Calculated properties

## barium-doped tetragonal Hf0.5Zr0.5O2 (space group P42/nmc) with Ba on 3.12% of its cation sites and compensating vacancies on 1.56% of its O sites, ε_xx = ε_yy = 0% referred to the polar phase's (001) plane, this phase's own lowest-energy orientation, one SQS realization, Zr16Hf15BaO63
r²SCAN+rVV10 results
remark: the tetragonal cell is distorted, and is tetragonal only on average
mean Ba charge state from Bader partitioning, positive for electron loss: 1.55 e
mean Hf charge state from Bader partitioning, positive for electron loss: 2.72 e
mean Zr charge state from Bader partitioning, positive for electron loss: 2.69 e
mean O charge state from Bader partitioning, positive for electron loss: -1.36 e

## amorphous gallium zinc oxide with an atomic Ga:Zn ratio of 5:1, O atom (neighbours Ga at 1.90 Å (which has 4 O), Ga at 1.90 Å (3 O), Ga at 2.01 Å (5 O); 2.61 Å from the defect) at an O vacancy (charge +1; the missing O was bonded to 1 Ga and 2 Zn; nearest metals Ga at 1.9 Å, Zn at 2.3 Å, Zn at 2.5 Å, Ga at 3.3 Å and Ga at 3.5 Å)
LAK on r²SCAN geometries results
remark: a learned potential made the glass; this form is never the stable one in HSE06
site-projected s spin magnetisation (PAW sphere): 0.008 electrons
l = 1 projected spin population in the atom's PAW augmentation sphere: 0.064 electrons

## third transition state in the aqueous cleavage of the Si-N bond of Si(NH2)2F-NHSiH3 (a cluster model of silicon nitride) by H3PO4 with H3O⁺, 3 further explicit waters, etchant at 1 mol/L, its parts already together, associative path; at this point: Si-O forms
ωB97M-V/SMD//B3LYP-D4 results
WBI of the Si–N bond to the leaving group: 0.84
net atomic charge of the silicon centre from intrinsic atomic orbitals: 1.84 e
partial charge on the leaving nitrogen from intrinsic atomic orbital analysis: -1.16 e
forming-bond Si–O Wiberg index: 0.06

## reaction Mo(N(CH3)2)* → Mo(CH3NCH2)* + H* on Si-terminated Mo3Si(110)
harmonic transition-state theory on rev-vdW-DF2 results
remark: this method missed its lab check on barriers; the barrier may be too low, as DFT didn't follow the whole path
log10 k_fwd (s⁻¹) at 200 °C: 6.3
log10 k_fwd (s⁻¹) at 300 °C: 7.6
log10 k_fwd (s⁻¹) at 400 °C: 8.6
log10 k_b (s⁻¹ per site, unit coverages) at 300 °C: 10.3

## the gas-phase reaction Hf(allyl)(NMe2)3 → Hf(NMe2)3 + allyl
ωB97M(2)//PBE0-D3(BJ) results
remark: not checked against measurements
BDE at 298 K: 295.4 kJ mol⁻¹

## NiAl (space group Pm-3m, #221), free-standing 0.56 nm diameter [100] nanowire, modeled as a periodic Al3Ni3 cell of 6 atoms
PBEsol on rescaled r²SCAN geometries results
remark: not checked against measurements
per-atom excess energy E_exc vs. bulk (0 K): 1.276 eV atom⁻¹
excess energy per unit nominal surface area at 0 K: 2.44 J/m2

## H on the N site at the 180° domain boundary on the (10-10) plane in wurtzite AlN, zigzag-type IDB*, defect charge state +2, defect coverage of one per 93 Å² of wall, planar wall displacement
HSE06 on r²SCAN+rVV10 geometries results
remark: not checked against measurements
barrier to domain-wall motion in the defect-free reference, same wall area: 3.071 eV

## 4H-SiC, C-site Mg (Mg_C), 4H crystal with 1E20 cm-3 defects of charge +4, Mg shifted off the k-type C site as in a vacancy-interstitial complex, carrier-phonon scattering omitted, orientation-averaged
HSE06 (partly with r²SCAN force constants) + T-matrix and Boltzmann transport results
remark: the same calculation in r2SCAN missed its lab check on dopants that give free carriers; the defect's scattering is probably a little low; from a small supercell, whose images affect the defect strongly; rough, as an atom is too loosely held to be harmonic
κ_L at 200 K: 188 W/mK
κ_L at 400 K: 110 W/mK
κ_L at 600 K: 81.9 W/mK

## slab of Pca2_1 Hf0.5Zr0.5O2(111) in contact on both sides with the (111) surface of short-circuited rhodium electrodes, 6 cation planes thick, ordered alloy, fcc Rh strained to fit the film, abrupt single-domain model, polarization counted from cubic fluorite, polarized from bottom to top, with one O vacancy just above cation plane 1 from the bottom (by its place in the cubic fluorite), on a site that is fourfold in the bulk, one per 45 Å², neutral cell
r²SCAN+rVV10 results
remark: not checked against measurements
minimum vacancy–zirconium separation after structural relaxation: 2.19 Å
minimum vacancy–oxygen separation after structural relaxation: 1.96 Å
minimum vacancy–hafnium separation after structural relaxation: 2.33 Å

## α-Ga2O3, Ga-site Mn (Mn_Ga)
DD-RSH-CAM results
remark: this method missed its lab check on levels
ZPL (e⁻ capture at q = +1): 3.42 eV
relaxation energy for electron capture in charge state +1: 1.52 eV
mean phonon energy ħω for electron capture at q = +1: 81 meV
S (Huang–Rhys, lower bound) for e⁻ capture at q = +1: 18.8
classical electron capture barrier for charge state +1: 0.59 eV
photoluminescence peak energy for radiative recombination of a conduction-band electron with the defect in charge state +1: 1.90 eV

## the reaction Rh(CH2CHCH2)3* → Rh(CH2CHCH2)2* + CH2CHCH2* on Al/Rh-terminated RhAl(110)
harmonic transition-state theory on RPBE//rev-vdW-DF2 results
remark: only an estimate, as no saddle converged
log10 k_b (s⁻¹ per site, unit coverages) at 300 °C: -7.0
log10 of the reactive uptake coefficient per gas-surface collision at T = 300 °C: -15.4

## otherwise H-covered Si(001)-2×1, band of the symmetric N-H stretch of NH2 bonded to Ge (one mode per cell) at the reacting site after the step NH3(g) → NH2* + H* (at the two atoms of one dimer (bare Ge and bare Ge)), 2.4 nm² cell
rev-vdW-DF2 results
remark: the product may have lower forms
⟨d⟩ of the stretching bonds: 1.024 Å

## OH-terminated amorphous Al2O3 (7.2 OH nm⁻²), reaction O-H* + Mo(NMe2)4 → O-Mo(NMe2)3* + HNMe2 (Mo(NMe2)4 = tetrakis(dimethylamido)molybdenum), in-plane cell area 1.11 nm², pressure of the gas 10 Pa
transition-state theory on ωB97M-V//r²SCAN+rVV10 results
remark: r2SCAN+rVV10 missed its lab check on sticking probabilities; a lower path may exist; a lower, reacted state exists; a structure isn't fully relaxed; one patch of a glass that a learned potential made; the slab has a lower form
log10(net TOF / s⁻¹) at 150 °C, without competing reactions: 4.2
log10(net TOF / s⁻¹) at 250 °C, without competing reactions: 4.1
log10(net TOF / s⁻¹) at 350 °C, without competing reactions: 3.8
log10(net TOF / s⁻¹) at 450 °C, without competing reactions: 2.8

## amorphous 2:1:1 indium-gallium-zinc oxide, In atom (bonded to 5 O; 3.95 Å from the defect) at interstitial H (charge -1; as H on metal; nearest metals Zn at 1.6 Å, In at 2.0 Å, In at 2.4 Å, Zn at 2.8 Å and Ga at 3.7 Å)
r²SCAN results
remark: not checked against measurements; a learned potential made the glass; usually not the lowest form at this charge; includes a lasting rearrangement of the glass; without the cell's charged background, about 0.2 eV higher per unit of positive charge; with the core hole its sign may differ
In 1s XPS binding energy shift (initial-state approximation) referenced to the mean of all In sites in the defect-free film: -0.10 eV
In 1s binding energy shift in the initial-state approximation, relative to the same atom without the defect: 0.00 eV

## gaseous Fe(chd)(CO)2, name: dicarbonyl(1,3-cyclohexadiene)iron
ωB97M-V//ωB97X-D3(BJ) results
remark: a ground state's spin is unsure
Fe 3d component of the MO emptied upon vertical ionization: 81 %
C 2p component of the MO emptied upon vertical ionization: 11 %
O 2p component of the MO emptied upon vertical ionization: 5 %
rms radius of the hole orbital for vertical ionization: 1.2 Å

## substitutional N on the O site in amorphous In-Zn-O (In:Zn = 1:2), oxygen position formerly bound to four zinc atoms at 1.88, 1.92, 1.94 and 2.12 Å, Fermi level at the bottom of the conduction band, relative to half a molecule each of N2 and O2
HSE results
remark: a learned potential made the glass; not checked against measurements, and a related check on crystals missed; one site in one model
formation energy in charge state +1: 5.18 eV
formation energy in charge state -1: 4.37 eV

## Ge(100)-(2×1), with one OH and one H on each dimer, and every OH on the same side of the row, band of the antisymmetric C-H stretch of CH3 bonded to N (the higher in wavenumber of 2 such; 3 modes per cell) at the reacting site after the step O-H* + Hf(NMe2)4 → O-Hf(NMe2)3* + HNMe2, 1.3 nm² cell
r²SCAN+rVV10 results
remark: the product may have lower forms
⟨d⟩ of the stretching bonds: 1.094 Å
Cartesian force constant of the bonded pair projected onto the bond axis: 29.6 eV/Å²

## vacuum-separated ZrO2 (010) slab containing 6 cation planes and constructed from the non-centrosymmetric orthorhombic structure (space group Pca2_1), polar axis ∥ c, biaxial strain ε = +3%, uncapped
r²SCAN+rVV10 results
remark: not checked against measurements; it may have no barrier to the lower form; only metastable
CN_eff (cation layer 1 from the surface, two-face average): 5.1
CN_eff (cation layer 2 from the surface, two-face average): 6.7
CN_eff (cation layer 3 from the surface, two-face average): 6.7

## amorphous SiO2 with a surface OH concentration of 4.1 per nm², reaction O-H* + O-Hf(NEtMe)3* → (O)2Hf(NEtMe)2* + HNEtMe (later ligand exchange; following O-H* + Hf(NEtMe)4 → O-Hf(NEtMe)3* + HNEtMe; the grafted Hf is bonded to one O of the surface), 1.45 nm² surface cell
rev-vdW-DF2//r²SCAN+rVV10 results
remark: not checked against measurements; may be largely strain; one patch of a glass that a learned potential made
reaction energy with products at infinite separation: -0.12 eV
energy change of reaction up to the adsorbed products: -0.65 eV
desorption energy E_des (gaseous product): 0.53 eV

## a-InGaZnO4 (cooling rate 270 K/ps), O atom (bonded to 2 In, 1 Ga and 1 Zn; 2.55 Å from the defect) at an O vacancy holding one H (charge +1; as H on metal; the missing O was bonded to 2 In and 2 Ga; nearest metals Ga at 1.8 Å, In at 2.1 Å, Ga at 2.3 Å, In at 2.5 Å and In at 3.6 Å)
LAK on r²SCAN geometries results
remark: such values missed their lab check; a learned potential made the glass
¹⁷O quadrupole coupling C_Q (eQV_zz/h): 3.80 MHz

## perovskite BaTiO3 with 1 Sc for Ti and 1 Ta for Ti in 8 formula units, lowest arrangement found, stress-free, space group Cm
r²SCAN+rVV10 results
remark: not checked against measurements
average bond length d_av of Ba: 2.850 Å
shortest Ba–ligand distance: 2.767 Å
effective number of nearest neighbors around Ba: 11.9
maximum displacement of barium atoms from their ideal sites: 0.13 Å
average bond length d_av of Ti: 1.945 Å
shortest Ti–ligand distance: 1.825 Å

## bare TiN(100), reaction Ru(C6H6)(chd) → Ru(chd)* + C6H6* (Ru(C6H6)(chd) = (benzene)(1,3-cyclohexadiene)ruthenium) at a full inhibitor layer of bis(dimethylamino)dimethylsilane (bound by SiMe2(NMe2)2 → SiC4H12N* + C2H6N*; 1.1 per nm²), 1.78 nm² cell
rev-vdW-DF2//r²SCAN+rVV10 results
remark: not checked against measurements; an unconfirmed saddle; its electronic state is in doubt
activation energy from the adsorbed state: 1.85 eV

## AlMe2Cl adsorbed on fluorinated anatase TiO2(001), with 4.7 terminal F per nm², 0.78 intact molecules per nm²
ωB97M-V//r²SCAN+rVV10 results
remark: not checked against measurements; the real surface's reconstruction is left out; counts from the monomer, though the vapour can be largely dimers
adsorption energy (negative if bound): -1.57 eV

## beta-Si3N4, B–O complex (B_Si–O_N), charge -1, spin 1/2, on the N site with 3 Si at a mean 1.74 Å, about C1 symmetry, nucleus: Si with 4 N at 1.72 to 1.76 Å, 3.1 Å from the atom with the most spin
PBEsol on HSE06 geometries results
remark: this charge is never the stable one
net unpaired spin inside the atomic Voronoi polyhedron: 0.028 electrons